Calculated properties

Mo₂Co₃Si (P6₃/mmc) by r2SCAN => ε1 at 633 nm 5.0, imaginary relative permittivity (2nk) at 633 nm 35
VNiRuGa (I-4m2) by r2SCAN (remark: metallic, and in good metals electrons carry most of the heat) => ratio of bulk to shear moduli (K/G) 2.85, longitudinal sound velocity 6.04 km s⁻¹, transverse wave speed cT 2.95 km s⁻¹, mean acoustic wave velocity 3.32 km s⁻¹, Debye temperature (ΘD) 424 K, κL,min 1.2 W m⁻¹ K⁻¹
Au₈Zn₂Si (Immm) by r2SCAN => ε″ (interband, 3 eV) 8.2, ε″ (interband, 5 eV) 4.9
RuRhPdPt (P4mm) by r2SCAN => CIE 1976 lightness 91, a* coordinate in CIELAB color space 0.00, CIELAB b* 2, chroma (C*ab) 2
Cs₂YNpSe₄ (P2/m), 237Np Mössbauer spectrum by r2SCAN+rVV10 => Np isomer shift δ (vs. NpAl₂) 24 mm/s
CsRb3S2 (P-4m2) by r2SCAN+rVV10 => E_hull 22 meV per atom, cohesive energy per atom 2.80 eV atom⁻¹, crystallographic density Dx 3.16 g/cm³
Fe₃SnGe (R3̄m) by HSE06 => calculated bandgap energy 0.00 eV
VMo₅Ge₂ (P4̄m2) by r2SCAN => elastic constant C11 456 GPa, elastic constant C12 138 GPa, elastic constant C13 142 GPa, elastic constant C33 450 GPa, elastic constant C44 116 GPa, elastic constant C66 111 GPa
olivine-type NaGdGeO₄ by r2SCAN => pressure coefficient of the band gap dE_g/dP 35.3 meV/GPa, calculated ∂Eg/∂(ln V) -3.23 eV, calculated logarithmic volume derivative of the minimum direct bandgap -2.89 eV, relative change in magnetic moment per unit volumetric strain, (dM/M)/(dV/V) 0.02, modulus of hydrostatic compression 91.5 GPa
Fe₂Nb₂O₇ (C2/m) by r2SCAN+U => EFG tensor eigenvalue Vzz for Fe 18.3 ×10²¹ V/m², EFG asymmetry parameter η at the Fe site 0.45, EFG tensor eigenvalue Vzz for Nb -3.55 ×10²¹ V/m², EFG asymmetry parameter η at the Nb site 0.70, absolute value of eQV_zz/h at the niobium nucleus 27.5 MHz, highest Nb NQR frequency 4.40 MHz
C32H20Cl4Cu2N2O8 (C2/m) by r2SCAN+rVV10 => E_hull 265 meV per atom, cohesive energy per atom 5.23 eV atom⁻¹, crystallographic density Dx 1.72 g/cm³
AgP₃O₉ (C222₁) by r2SCAN => EFG tensor eigenvalue Vzz for Ag 1.03 ×10²¹ V/m², EFG asymmetry parameter η at the Ag site 0.19